At the r²SCAN level, the (011) surface of Nb6Si5 (Ibam) shows a surface energy of 2.1 J/m2. According to r2SCAN+rVV10, AgBS$_{2}$ (I$\bar{4}$2d, #122) has a density of 4.76 g/cm³, an energy above competing phases of 22 meV/atom and a cohesive energy of 4.25 eV/atom. At the r2SCANh level, Ta3SiO6 (R-3) shows a volume of 12 Å³/atom. According to r2SCAN+U, W$_{2}$V$_{2}$BiSmO$_{12}$ (P2$_{1}$, #4) has a free path beyond which half of the heat is carried at 300 K by the Boltzmann equation in r2SCAN+U of 33.3 nm and a share of the heat-carrying phonons' scattering that is by four-phonon collisions at 300 K by the Boltzmann equation in r2SCAN+U of 5.5 %.